Hf(OMe)4 adsorbed on dried amorphous SiO2, with strained, exposed Si and 1.4 free OH per nm², coverage 0.69 per nm², reacted: split into HfC3H9O3 (on O and Si) and CH3O (on Si), 1 Hf-O bond opened | RPBE-D3//r2SCAN+rVV10 (remark: the same calculation in r2SCAN+rVV10 missed its lab check; one small patch, and a learned potential made the glass; counts from the monomer, though the vapour can be largely dimers; the surface is metastable, as it has a lower form; other products may be lower) | reactive adsorption energy E_ads vs. gas-phase adsorbate (more negative = stronger binding): -4.78 eV
bare Co(0001), C atom (in CH3; bonded to 3 H, and to 3 Co of the surface; one of 2 alike) of reacted GaMe3 (split into CH3Ga (on Co) and 2 × CH3 (on Co)), coverage 1.19 per nm² | r2SCAN ΔSCF on r2SCAN+rVV10 geometries (remark: not checked against measurements; other products may be lower) | chemical shift ΔEb of the C 1s core level, vacuum-referenced by adding the adsorbate-free surface's work function, relative to C bound to 3 H and Ga in an isolated Ga(CH3)3 molecule: -0.70 eV | initial-state part of the C 1s shift (relative to C bonded to 3 H and Ga in gaseous GaMe3, after adding the adsorbate-free surface's work function): 2.34 eV | final-state (screening) part of the C 1s shift (relative to C bonded to 3 H and Ga in gaseous GaMe3, after adding the adsorbate-free surface's work function): -3.04 eV
dissociation of adsorbed CH2CNCH2 into adsorbed CH2CN and CH2 on the Si-terminated NiSi2(111) surface | harmonic transition-state theory on r2SCAN+rVV10//rev-vdW-DF2 (remark: the same calculation in rev-vdW-DF2 missed its lab check on barriers) | log10 k_fwd (s⁻¹) at 200 °C: 4.0 | log10 k_fwd (s⁻¹) at 300 °C: 5.8 | log10 k_fwd (s⁻¹) at 400 °C: 7.1 | log₁₀(k_−1/s⁻¹), reverse step, per site with θ = 1 for each reacting adsorbate, T = 300 °C: 5.0
gas-phase reaction MoEt6 → MoHEt5 + C2H4 | r2SCAN-D4//PBE0-D3(BJ) (remark: not checked against measurements) | ΔH‡_298K for a single step: 92.4 kJ mol⁻¹
Cu2O (copper oxide) in Pn-3m, substitutional P on the O site | r2SCAN meta-GGA | closest phosphorus–copper distance, charge state 0: 2.10 angstrom | Δr(P) from the lattice site, q = 0: 0.42 angstrom | closest phosphorus–copper distance, charge state -1: 2.10 angstrom | Δr(P) from the lattice site, q = -1: 0.37 angstrom
InGaZnO4 in a low-density amorphous state at 5.53 g/cm³, O atom (neighbours Zn at 1.98 Å (which has 4 O), In at 2.11 Å (6 O), In at 2.13 Å (6 O), Zn at 2.19 Å (5 O)), no defects, quench #1 | r2SCAN meta-GGA (remark: not checked against measurements; a learned potential made the glass) | initial-state O 1s binding energy relative to the average for oxygen in the defect-free film: -0.47 eV
aniline adsorbed on bare θ-TaN(0001), ending in Ta, intact molecule, surface coverage 1.12 nm^-2 | r2SCAN+rVV10 (remark: the surface is metastable, as it has a lower form) | surface deformation energy: 0.23 eV | adsorbate strain energy (distortion/interaction analysis): 5.90 eV | interaction energy (E_int) of the distorted fragments, adsorbate and surface: -10.80 eV | nonlocal correlation contribution to the adsorption energy (dispersion): -0.82 eV
Ti5Si3 (titanium silicide) in P63/mcm, substitutional N on the Si site | r2SCAN + defect scattering theory (remark: not checked against measurements; only the initial slope, as a whole at.% may add far less) | direction-averaged residual resistivity per atomic percent in the dilute limit: 27.1 μΩ cm per at.% | specific residual resistivity along the a axis (dilute limit): 34.6 μΩ cm per at.% | specific residual resistivity along the c axis (dilute limit): 12.1 μΩ cm per at.%
gaseous ReOF3, name: trifluorooxorhenium | ωB97M-V//ωB97X-D3(BJ) (remark: not checked against measurements) | vertical ionization energy: 10.52 eV | adiabatic ionization potential: 9.75 eV | EA_v: 2.12 eV | adiabatic electron affinity Eea: 3.03 eV
short-circuited NbN(111)/HfO2(001)/NbN(111) capacitor with a polar Pca2_1 film and N-terminated electrodes, 8 cation layers thick, NbN (NaCl structure) strained to the film's in-plane lattice, single-domain state, abrupt interfaces, polarization zero at cubic fluorite | LDA on r2SCAN+rVV10 geometries (remark: the same calculation in HSE06 missed its lab check; an electrode reconstructed) | electron injection barrier at the electrode from which the polarization points away: 2.68 eV | n-type Schottky barrier with polarisation pointing towards the interface: 3.58 eV | depth of the valence-band maximum below the electrode Fermi level (P away from the interface): 1.72 eV | p-type Schottky barrier with polarisation pointing towards the interface: 0.83 eV
substitutional defect As_Sn in an unsupported 1T-SnS2 sheet one monolayer thick | HSE06 hybrid DFT | favoured charge state q for EF in the middle of the gap: 0.00 e | q_max (stable charge states): 1 e | most negative stable charge state: -1 e
gaseous Co(SiH3)(CO)2⁻, doublet, anion of: dicarbonyl(silyl)cobalt | ωB97X-D3(BJ) | charge on the Co atom from Hirshfeld population analysis (HPA): -0.11 e | Hirshfeld charge on SiH3: -0.44 e | Hirshfeld charge on each CO ligand: -0.22 e | Hirshfeld atomic spin population of cobalt: 1.22 | net spin on the silyl (SiH₃) ligand in the Hirshfeld scheme: 0.00 | Hirshfeld α − β electron population per carbonyl ligand: -0.11
gaseous B2Cl4, name: diboron tetrachloride | PBE0-D3(BJ)//ωB97X-D3(BJ) | vertical ionization energy: 10.39 eV | adiabatic ionization potential: 9.72 eV
GaN in the flat-layer P6_3/mmc-type hexagonal structure (planarity imposed), 16.7% of cation sites occupied by Lu, film constrained in plane to the (0001) net of the wurtzite phase, equibiaxial strain -3%, alloy modeled by one Ga40Lu8N48 SQS | r2SCAN meta-GGA (remark: not checked against measurements) | a lattice parameter: 3.174 angstrom | c-axis lattice constant: 5.915 angstrom
Sc-doped wurtzite GaN with Sc on 33.3% of cation sites, (0001) epitaxial film, 0% biaxial strain, alloy modeled by one Ga32Sc16N48 SQS, polarization reversal of 48 formula units along the lowest path found without constraints | DFT-LDA (remark: not checked against measurements) | activation barrier for ferroelectric switching: 86.9 meV per formula unit
gas-phase ion-pair formation e⁻ + WF6(SMe2) → WF6⁻ + Me2S⁺ + e⁻ | B2GP-PLYP-D3(BJ)//ωB97X-D3(BJ) (remark: not checked against measurements) | thermochemical threshold Eth(0 K): 5.69 eV
reaction RhCl(PF3)2(g) + 1/2 H2O(g) → Rh(s) + 2 PF3(g) + 1/4 O2(g) + HCl(g) | ωB97M(2) with measured sublimation enthalpies (remark: the same calculation in ωB97M-V missed its lab check) | ΔH(298 K) of reaction: 1.02 eV
gaseous PtH, name: platinum monohydride | r2SCAN-D4//ωB97X-D3(BJ) (remark: not checked against measurements; includes a large, rough spin-orbit shift) | EA_v: 1.50 eV | adiabatic electron affinity Eea: 1.50 eV | VDE of the anion: 1.50 eV
SiCH3 + H → CH4 + Si (all species adsorbed on Si-terminated PtSi(011), cell axes b < a < c) | harmonic transition-state theory on r2SCAN+rVV10//rev-vdW-DF2 (remark: the same calculation in rev-vdW-DF2 missed its lab check on barriers) | log10 of the forward reaction rate per site in s⁻¹ at unit coverages and 200 °C: -8.8 | log10 of the forward reaction rate per site in s⁻¹ at unit coverages and 300 °C: -5.0 | log10 of the forward reaction rate per site in s⁻¹ at unit coverages and 400 °C: -2.4 | log₁₀(k_−1/s⁻¹), reverse step, per site with θ = 1 for each reacting adsorbate, T = 300 °C: 0.4
gas-phase reaction SiH3(iPr) → SiH4 + propene | transition-state theory on ωB97M(2)//PBE0-D3(BJ) (remark: not checked against measurements) | base-10 logarithm of the high-pressure limiting rate constant (in s⁻¹) at 200 °C: -24.7 | base-10 logarithm of the high-pressure limiting rate constant (in s⁻¹) at 300 °C: -18.1 | base-10 logarithm of the high-pressure limiting rate constant (in s⁻¹) at 400 °C: -13.4
unsupported (111) nanosheet comprising 3 cationic layers of orthorhombic Pca21-Hf0.5Zr0.5O2, polar axis c, Hf and Zr in alternate planes, in-plane lattice relaxed, with areas as cut, bare | r2SCAN+rVV10 (remark: not checked against measurements; the k-mesh can miss a band edge) | IE (positive polar face): 6.29 eV | ionization energy of the negative polar surface: 7.49 eV | electron affinity (positive polarization face): 2.51 eV | Eea (negatively polarised face): 3.71 eV | computed energy gap (counting any surface states): 3.78 eV
4H-SiC in P63mc, interstitial F next to interstitial O, 4H polytype, charge 0, spin 1/2, about Cs symmetry, nucleus: Si with 4 C at 1.88 to 1.91 Å, 4.6 Å from the atom with the most spin | HSE06 hybrid DFT (remark: this charge is never the stable one; the isotropic part lacks core polarization) | isotropic part of the ²⁹Si hyperfine tensor: -26.4 MHz | ²⁹Si anisotropic hyperfine parameter b (with A∥ = a + 2b): -4.70 MHz
rock salt GaN with Ca on 25% of the cation sites and Hf on 25% of the cation sites, stress-free, one quasi-random Ga24Ca12Hf12N48 cell | DFT-LDA (remark: not checked against measurements) | a lattice parameter: 4.494 angstrom
heavily Te-doped Si3Ge (P-4m2) with 2.08% substitution on the Ge sublattice (2.5×10²⁰ cm⁻³), chemically ordered alloy, periodic neutral impurities, r2SCAN lattice of the undoped host, spin-orbit coupling neglected | r2SCAN meta-GGA (remark: not checked against measurements) | spectral weight of the band crossing EF after unfolding: 53 % | fraction of the band's weight on tellurium at the Fermi surface: 9.7 % | wavefunction weight of the undoped band on the replaced atom at kF: 0.9 %